We ran DFT (r2SCAN) on the La-Zr-Au-Ga compound LaZrAu<sub>2</sub>Ga<sub>2</sub> (space group P-6m2) and found that its number of electrons in occupied 5d states per Au atom is 9.5, its normalized first moment of the occupied Au 5d projected density of states about E<sub>F</sub> is -5.34 eV, its number of electrons in occupied 4s states per Ga atom is 1.2, its normalized first moment of the occupied Ga 4s projected density of states about E<sub>F</sub> is -6.84 eV, its number of electrons in occupied 4p states per Ga atom is 2.5 and its normalized first moment of the occupied Ga 4p projected density of states about E<sub>F</sub> is -2.83 eV. When the La-Gd-Mg-Ir compound LaGd<sub>2</sub>Mg<sub>3</sub>Ir<sub>3</sub> (space group Amm2) is calculated with DFT (r2SCAN), the number of electrons in occupied 5d states per La atom is 2.4, the normalized first moment of the occupied La 5d projected density of states about E<sub>F</sub> is -2.61 eV, the number of electrons in occupied 4f states per La atom is 0.2, the normalized first moment of the occupied La 4f projected density of states about E<sub>F</sub> is -1.91 eV, the number of electrons in occupied 5d states per Gd atom is 2.2 and the normalized first moment of the occupied Gd 5d projected density of states about E<sub>F</sub> is -2.58 eV. When the La-Am compound La<sub>2</sub>Am (space group R-3m) is calculated with DFT (r2SCAN), the number of electrons in occupied 5f states per Am atom is 6.7 and the normalized first moment of the occupied Am 5f projected density of states about E<sub>F</sub> is -0.96 eV. When the rubidium lanthanum chloride RbLa<sub>2</sub>Cl<sub>6</sub> (space group C2/c) is calculated with r2SCAN+rVV10, the number of electrons in occupied 3p states per Cl atom is 5.4 and the normalized first moment of the occupied Cl 3p projected density of states about E<sub>F</sub> is -5.80 eV. When Ba3Ag4Ga2 (space group C2/m) is calculated with DFT (r2SCAN), the number of electrons in occupied 5p states per Ba atom is 6.0, the normalized first moment of the occupied Ba 5p projected density of states about E<sub>F</sub> is -13.97 eV, the number of electrons in occupied 4d states per Ag atom is 9.9, the normalized first moment of the occupied Ag 4d projected density of states about E<sub>F</sub> is -4.92 eV, the number of electrons in occupied 4s states per Ga atom is 1.6 and the normalized first moment of the occupied Ga 4s projected density of states about E<sub>F</sub> is -5.95 eV. We ran r2SCAN+rVV10 on C<sub>12</sub>H<sub>13</sub>NO<sub>4</sub> (space group P-1) and found that its number of electrons in occupied 2p states per N atom is 3.8 and its DOS-weighted average of E − E<sub>VBM</sub> over occupied N 2p states is -5.98 eV. When the rubidium indium tantalum chloride RbIn<sub>2</sub>TaCl<sub>8</sub> (space group P2/m) is calculated with r2SCAN+rVV10, the number of electrons in occupied 4p states per Rb atom is 6.0, the DOS-weighted average of E − E<sub>VBM</sub> over occupied Rb 4p states is -10.48 eV, the number of electrons in occupied 5s states per In atom is 1.9, the DOS-weighted average of E − E<sub>VBM</sub> over occupied In 5s states is -2.36 eV, the number of electrons in occupied 5p states per In atom is 0.8 and the number of electrons in occupied 5d states per Ta atom is 3.3. We ran DFT (r2SCAN) on the calcium rhodium phosphide CaRh<sub>4</sub>P<sub>2</sub> (space group P4<sub>2</sub>/mnm) and found that its number of electrons in occupied 4d states per Rh atom is 8.3, its normalized first moment of the occupied Rh 4d projected density of states about E<sub>F</sub> is -2.90 eV, its number of electrons in occupied 3p states per P atom is 3.6 and its normalized first moment of the occupied P 3p projected density of states about E<sub>F</sub> is -5.08 eV. When the Ca-Mg-Zr compound CaMg<sub>14</sub>Zr (space group P-6m2) is calculated with DFT (r2SCAN), the number of electrons in occupied 4d states per Zr atom is 4.0 and the normalized first moment of the occupied Zr 4d projected density of states about E<sub>F</sub> is -1.08 eV. We ran DFT (r2SCAN) on Ca4Rh7P6 (space group Im-3m) and found that its number of electrons in occupied 4d states per Rh atom is 8.4, its normalized first moment of the occupied Rh 4d projected density of states about E<sub>F</sub> is -2.88 eV, its number of electrons in occupied 3p states per P atom is 3.8 and its normalized first moment of the occupied P 3p projected density of states about E<sub>F</sub> is -4.16 eV. We ran r2SCAN+rVV10 on SnPTe<sub>3</sub> (space group Pc) and found that its number of electrons in occupied 5s states per Te atom is 1.9, its DOS-weighted average of E − E<sub>VBM</sub> over occupied Te 5s states is -10.77 eV, its number of electrons in occupied 5p states per Te atom is 4.2 and its DOS-weighted average of E − E<sub>VBM</sub> over occupied Te 5p states is -2.42 eV. We ran DFT (r2SCAN) on MgB12C2 (space group Imma) and found that its number of electrons in occupied 2p states per B atom is 2.4, its number of electrons in occupied 2p states per C atom is 3.3 and its DOS-weighted average of E − E<sub>VBM</sub> over occupied C 2p states is -3.89 eV. When C<sub>7</sub>H<sub>13</sub>BCl<sub>3</sub>NTi (space group P2<sub>1</sub>) is calculated with r2SCAN+rVV10, the number of electrons in occupied 2p states per N atom is 3.4, the DOS-weighted average of E − E<sub>VBM</sub> over occupied N 2p states is -5.62 eV, the number of electrons in occupied 1s states per H atom is 0.7, the DOS-weighted average of E − E<sub>VBM</sub> over occupied H 1s states is -5.03 eV, the number of electrons in occupied 3d states per Ti atom is 2.3 and the DOS-weighted average of E − E<sub>VBM</sub> over occupied Ti 3d states is -2.69 eV. When ScRh<sub>6</sub>SiP<sub>3</sub> (space group P-6) is calculated with DFT (r2SCAN), the number of electrons in occupied 3p states per P atom is 3.4 and the normalized first moment of the occupied P 3p projected density of states about E<sub>F</sub> is -5.20 eV. When the rubidium potassium cadmium fluoride Rb<sub>2</sub>KCdF<sub>6</sub> (space group P2<sub>1</sub>/c) is calculated with DFT (r2SCAN), the number of electrons in occupied 2p states per F atom is 5.7 and the normalized first moment of the occupied F 2p projected density of states about E<sub>F</sub> is -1.57 eV. We ran r2SCAN+rVV10 on the Ba-Cu-Zn compound Ba<sub>2</sub>CuZn (space group P6<sub>3</sub>/mmc) and found that its number of electrons in occupied 5p states per Ba atom is 6.0, its normalized first moment of the occupied Ba 5p projected density of states about E<sub>F</sub> is -14.29 eV, its number of electrons in occupied 3d states per Cu atom is 9.9, its normalized first moment of the occupied Cu 3d projected density of states about E<sub>F</sub> is -2.95 eV, its number of electrons in occupied 3d states per Zn atom is 10 and its normalized first moment of the occupied Zn 3d projected density of states about E<sub>F</sub> is -7.37 eV.